DFT results

r2SCAN meta-GGA run on amorphous mixed oxide of indium, gallium and zinc in the atomic proportions 3:2:1, Ga atom (bonded to 4 O; 3.42 Å from the defect) at an O vacancy (charge +2; the missing O was bonded to 1 Ga and 3 Zn; nearest metals Zn at 2.4 Å, Zn at 2.5 Å, Zn at 2.6 Å, Ga at 2.7 Å and In at 3.1 Å) (remark: such values missed their lab check; a learned potential made the glass) finished: nuclear quadrupole coupling constant C_Q of ⁷¹Ga = 20.7 MHz, quadrupolar asymmetry = 0.31
HSE06 on r2SCAN geometries run on amorphous In-Ga-Zn oxide (In:Ga:Zn = 1:4:1), Ga atom (bonded to 5 O at 1.88 to 2.08 Å), defect-free, quenched sample 3 (remark: such values missed their lab check; a learned potential made the glass) finished: nuclear quadrupole coupling constant C_Q of ⁷¹Ga = 13.5 MHz
r2SCAN meta-GGA run on a-Ga-Zn-O (cation ratio Ga:Zn = 2:1), Ga atom (bonded to 5 O at 1.83 to 2.13 Å), quenched, defect-free, sample ID 7 (remark: such values missed their lab check; a learned potential made the glass) finished: nuclear quadrupole coupling constant C_Q of ⁷¹Ga = 25.1 MHz, quadrupolar asymmetry = 0.71
HSE06 on r2SCAN geometries run on a-Ga-Zn-O (cation ratio Ga:Zn = 5:1), Ga atom (bonded to 5 O; 3.91 Å from the defect) at an O vacancy with one H 2.2 Å away (charge -1; as H on metal; the missing O was bonded to 2 Ga and 1 Zn; the metals nearest to the vacant site are Ga at 1.6 Å, Ga at 1.7 Å, Zn at 2.4 Å, Ga at 3.0 Å and Ga at 3.1 Å) (remark: such values missed their lab check; a learned potential made the glass; metals trap two of the electrons) finished: nuclear quadrupole coupling constant C_Q of ⁷¹Ga = -7.1 MHz
r2SCAN meta-GGA run on glassy Ga2O3, Ga atom (bonded to 5 O at 1.86 to 2.05 Å), quenched, defect-free, sample ID 7 (remark: such values missed their lab check; a learned potential made the glass) finished: nuclear quadrupole coupling constant C_Q of ⁷¹Ga = -14.0 MHz, quadrupolar asymmetry = 0.77
LAK on r2SCAN geometries run on a-Ga-Zn-O (cation ratio Ga:Zn = 1:2), Ga atom (bonded to 5 O; 3.56 Å from the defect) at interstitial H (charge -1; as a hydroxyl; nearest metals Ga at 2.3 Å, Zn at 2.4 Å, Zn at 2.6 Å, Zn at 2.7 Å and Zn at 3.0 Å) (remark: such values missed their lab check; a learned potential made the glass; metals trap two of the electrons, and in HSE06 such forms are almost never as stable as charge +1; includes a lasting rearrangement of the glass) finished: nuclear quadrupole coupling constant C_Q of ⁷¹Ga = -24.9 MHz
HSE06 on r2SCAN geometries run on amorphous In-Ga oxide (In:Ga = 2:1), Ga atom (bonded to 4 O at 1.80 to 1.90 Å) (the higher in coupling of 2 such), defect-free, quenched sample 4 (remark: such values missed their lab check; a learned potential made the glass) finished: nuclear quadrupole coupling constant C_Q of ⁷¹Ga = 23.6 MHz
LAK on r2SCAN geometries run on amorphous In-Ga-Zn oxide (In:Ga:Zn = 2:3:1), Ga atom (bonded to 4 O; 2.26 Å from the defect) at interstitial H (charge -1; as H on metal; nearest metals Ga at 1.6 Å, Ga at 2.3 Å, Ga at 2.5 Å, Ga at 2.7 Å and Ga at 3.0 Å) (remark: such values missed their lab check; a learned potential made the glass; usually not the lowest form at this charge; the sign means little, as η is near 1) finished: nuclear quadrupole coupling constant C_Q of ⁷¹Ga = -10.0 MHz
r2SCAN meta-GGA run on amorphous In-Ga oxide (In:Ga = 3:1), Ga atom (bonded to 4 O; 3.54 Å from the defect) at an O vacancy (charge +2; the missing O was bonded to 2 In and 1 Ga; nearest metals Ga at 2.1 Å, In at 2.5 Å, In at 2.7 Å, In at 3.1 Å and In at 3.2 Å) (remark: such values missed their lab check; a learned potential made the glass) finished: nuclear quadrupole coupling constant C_Q of ⁷¹Ga = 24.3 MHz, quadrupolar asymmetry = 0.47
LAK on r2SCAN geometries run on amorphous mixed oxide of indium, gallium and zinc in the atomic proportions 1:2:1, Ga atom (neighbours O at 1.82, 1.83 and 1.87 Å; H at 1.65 Å; nearest metal Ga at 3.07 Å; 1.65 Å from the defect) at interstitial H (charge -1; as H on metal; nearest metals Ga at 1.7 Å, In at 2.1 Å, Zn at 3.5 Å, Ga at 3.6 Å and Ga at 3.8 Å) (remark: such values missed their lab check; a learned potential made the glass; usually not the lowest form at this charge; includes a lasting rearrangement of the glass) finished: nuclear quadrupole coupling constant C_Q of ⁷¹Ga = 3.8 MHz, quadrupolar asymmetry = 0.57
HSE06 on r2SCAN geometries run on amorphous In-Ga oxide (In:Ga = 1:1), Ga atom (bonded to 4 O at 1.82 to 1.90 Å), defect-free, quenched sample 7 (remark: such values missed their lab check; a learned potential made the glass) finished: nuclear quadrupole coupling constant C_Q of ⁷¹Ga = -14.9 MHz
HSE06 on r2SCAN geometries run on a-Ga-Zn-O (cation ratio Ga:Zn = 1:1), Ga atom (bonded to 4 O; 3.97 Å from the defect) at an O vacancy holding one H (charge -1; as H on metal; the missing O was bonded to 2 Ga and 1 Zn; nearest metals Ga at 1.9 Å, Zn at 2.1 Å, Ga at 2.6 Å, Zn at 3.0 Å and Zn at 3.1 Å) (remark: such values missed their lab check; a learned potential made the glass; metals trap two of the electrons) finished: nuclear quadrupole coupling constant C_Q of ⁷¹Ga = 7.2 MHz
r2SCAN meta-GGA run on amorphous mixed oxide of indium, gallium and zinc in the atomic proportions 1:3:6, Ga atom (bonded to 5 O; 3.52 Å from the defect) at an O vacancy with one H 3.6 Å away (charge -1; as H on metal; the missing O was bonded to 4 Zn; the metals nearest to the vacant site are Zn at 1.6 Å, In at 1.6 Å, Zn at 1.9 Å, Zn at 3.3 Å and Zn at 3.5 Å) (remark: such values missed their lab check; a learned potential made the glass; metals trap two of the electrons, and in HSE06 such forms are almost never as stable as charge +1) finished: nuclear quadrupole coupling constant C_Q of ⁷¹Ga = 9.6 MHz, quadrupolar asymmetry = 0.66
HSE06 on r2SCAN geometries run on amorphous In-Ga oxide (In:Ga = 1:2), Ga atom (neighbours O at 1.80, 1.92 and 1.93 Å; H at 1.53 Å; nearest metal Ga at 2.89 Å; 1.53 Å from the defect) at an O vacancy holding two H (charge +2; as one H on metal and a hydroxyl; the missing O was bonded to 2 In and 1 Ga; nearest metals Ga at 1.9 Å, In at 2.3 Å, In at 2.4 Å, In at 3.4 Å and Ga at 3.5 Å) (remark: such values missed their lab check; a learned potential made the glass; includes a lasting rearrangement of the glass) finished: nuclear quadrupole coupling constant C_Q of ⁷¹Ga = 35.6 MHz, quadrupolar asymmetry = 0.87
r2SCAN meta-GGA run on amorphous In-Ga oxide (In:Ga = 1:5), Ga atom (neighbours O at 1.86, 1.90, 1.90, 1.91 and 2.05 Å; nearest metal Ga at 2.67 Å; 2.1 Å from the defect) at an O vacancy (charge +2; the missing O was bonded to 3 Ga; nearest metals Ga at 2.1 Å, Ga at 2.5 Å, Ga at 2.8 Å, Ga at 3.1 Å and Ga at 3.2 Å) (remark: such values missed their lab check; a learned potential made the glass) finished: nuclear quadrupole coupling constant C_Q of ⁷¹Ga = 25.0 MHz, quadrupolar asymmetry = 0.83
LAK on r2SCAN geometries run on InGaZnO4 (amorphous, low density, 5.53 g/cm³), Ga atom (neighbours O at 1.84, 1.84, 1.84 and 1.85 Å; nearest metal Zn at 2.98 Å; 3.2 Å from the defect) at interstitial H (charge +1; as a hydroxyl; nearest metals In at 2.7 Å, In at 2.8 Å, In at 3.0 Å, Ga at 3.2 Å and Ga at 3.3 Å) (remark: such values missed their lab check; a learned potential made the glass; includes a lasting rearrangement of the glass; the sign means little, as η is near 1) finished: nuclear quadrupole coupling constant C_Q of ⁷¹Ga = 13.4 MHz, quadrupolar asymmetry = 0.91
HSE06 on r2SCAN geometries run on amorphous In-Ga-Zn oxide (In:Ga:Zn = 1:3:2), Ga atom (bonded to 4 O; 2.99 Å from the defect) at interstitial H (charge -1; as a hydroxyl; nearest metals Ga at 2.4 Å, Zn at 2.5 Å, In at 2.6 Å, Zn at 2.8 Å and Zn at 2.8 Å) (remark: such values missed their lab check; a learned potential made the glass; metals trap two of the electrons, and in HSE06 such forms are almost never as stable as charge +1) finished: nuclear quadrupole coupling constant C_Q of ⁷¹Ga = 19.1 MHz
HSE06 on r2SCAN geometries run on a-Ga-Zn-O (cation ratio Ga:Zn = 1:5), Ga atom (bonded to 4 O at 1.82 to 1.89 Å), quenched, defect-free, sample ID 4 (remark: such values missed their lab check; a learned potential made the glass) finished: nuclear quadrupole coupling constant C_Q of ⁷¹Ga = 18.9 MHz
LAK on r2SCAN geometries run on amorphous In-Ga-Zn oxide (In:Ga:Zn = 1:1:2), Ga atom (bonded to 4 O; 3.42 Å from the defect) at interstitial H (charge -1; as H on metal; nearest metals Zn at 1.6 Å, In at 1.9 Å, Ga at 2.5 Å, Ga at 3.0 Å and Ga at 3.4 Å) (remark: such values missed their lab check; a learned potential made the glass; usually not the lowest form at this charge; includes a lasting rearrangement of the glass; the sign means little, as η is near 1) finished: nuclear quadrupole coupling constant C_Q of ⁷¹Ga = 10.3 MHz
r2SCAN meta-GGA run on amorphous mixed oxide of indium, gallium and zinc in the atomic proportions 3:1:1, Ga atom (neighbours O at 1.88, 1.93, 1.95, 1.95 and 1.98 Å; nearest metal Zn at 2.90 Å; 2.38 Å from the defect) at interstitial H (charge +1; as a hydroxyl; nearest metals Ga at 2.4 Å, In at 2.6 Å, Ga at 2.6 Å, In at 2.9 Å and In at 2.9 Å) (remark: such values missed their lab check; a learned potential made the glass) finished: nuclear quadrupole coupling constant C_Q of ⁷¹Ga = 16.1 MHz, quadrupolar asymmetry = 0.26
HSE06 on r2SCAN geometries run on amorphous In-Ga-Zn oxide (In:Ga:Zn = 2:1:2), Ga atom (bonded to 4 O at 1.82 to 1.86 Å) (the higher in coupling of 2 such), defect-free, quenched sample 5 (remark: such values missed their lab check; a learned potential made the glass) finished: nuclear quadrupole coupling constant C_Q of ⁷¹Ga = 14.1 MHz
LAK on r2SCAN geometries run on amorphous In-Ga-Zn oxide (In:Ga:Zn = 10:1:1), Ga atom (bonded to 5 O; 2.38 Å from the defect) at interstitial H (charge +1; as a hydroxyl; nearest metals Ga at 2.4 Å, In at 2.6 Å, In at 2.8 Å, In at 2.9 Å and Zn at 3.2 Å) (remark: such values missed their lab check; a learned potential made the glass; includes a lasting rearrangement of the glass) finished: nuclear quadrupole coupling constant C_Q of ⁷¹Ga = 13.4 MHz